Calculated properties

With r2SCAN+rVV10, we obtain for the reaction O-H* + Mo(PhEt)2 → O-Mo(PhEt)(PhEt·H)* (Mo(PhEt)2 = bis(ethylbenzene)molybdenum) at a full inhibitor layer of aniline (bound by aniline + OH* → C6H6N* + H2O; 4.5 per nm²) on a-Al2O3 (7.2 OH/nm²) (1.11 nm² cell) (remark: not checked against measurements; a structure isn't fully relaxed; a surface atom is drawn up, over an unknown barrier; from a constrained structure, not a true saddle; one patch of a glass that a learned potential made; the slab has a lower form) a ΔETS (vs. separated reactants) of 8.81 eV and a shift of the transition-state energy by the inhibitor, inhibited less uninhibited surface, each at its best site of 8.54 eV.
With r2SCAN+rVV10, we obtain for the reaction Mo(cht)(CO)3 → C10H7MoO3* + H* (by C-H scission; Mo(cht)(CO)3 = tricarbonyl(cycloheptatriene)molybdenum) at a full inhibitor layer of acetylacetone (enol) (bound by Hacac → C5H7O2* + ½ H2; 2.7 per nm²) on bare tungsten(110) (1.48 nm² cell) (remark: not checked against measurements) a ΔETS (vs. separated reactants) of 2.28 eV, a reaction barrier from the adsorbed state of 2.94 eV and a shift of the transition-state energy by the inhibitor, inhibited less uninhibited surface, each at its best site of 8.40 eV.
Calculations on the reaction [C2H3O2]* + Mo(NtBu)2(NMe2)2 → NMe2* + [C2H3O2]Mo(NtBu)2(NMe2) (Mo(NtBu)2(NMe2)2 = bis(tert-butylimido)bis(dimethylamido)molybdenum) at a full inhibitor layer of acetic acid (bound by AcOH + NH2* → C2H3O2* + NH3; 4.3 per nm²) on amorphous Si3N4 with 4.3 NH2 and 4.3 NH per nm² (1.16 nm² cell) with ωB97M-V//r2SCAN+rVV10 (remark: not checked against measurements; an unconfirmed saddle; its edge-sharing tetrahedra may be unusually reactive; one patch of a glass that a learned potential made; other bonds change too; the slab has a lower form) yield a ΔETS (vs. separated reactants) of 1.16 eV.
With ωB97M-V//r2SCAN+rVV10, we obtain for the reaction O-H* + Hf(NEtMe)4 → O-Hf(NEtMe)3* + HNEtMe (Hf(NEtMe)4 = tetrakis(ethylmethylamido)hafnium) at a full inhibitor layer of (dimethylamino)trimethylsilane (bound by SiMe3(NMe2) + H* → SiC3H9* + C2H7N; 2.8 per nm²) on amorphous SiO2 with 4.1 OH per nm² (1.45 nm² cell) (remark: not checked against measurements; an unconfirmed saddle; one patch of a glass that a learned potential made; the slab has a lower form) a ΔETS (vs. separated reactants) of 0.70 eV and a reaction barrier from the adsorbed state of 1.60 eV.